Calculated properties

B3LYP-D4/C-PCM with 12 explicit outer waters run on aqueous [Hg(NH3)5]²⁺, trigonal bipyramidal, singlet finished: average Hg–N distance for coordinated ammonia = 2.395 angstrom, H-bond count with outer waters (solute as donor) = 7, count of accepted hydrogen bonds from outer-sphere water = 0.00